| Compound | Space group | Theory | Result |
|---|---|---|---|
| tetragonal Ru2NiAl3 | P4/mmm | OFR2 | volume 12.7 Å³ per atom |
| rhombohedral Te2Se | R3m | LDA | computed smallest direct gap 0.691 eV |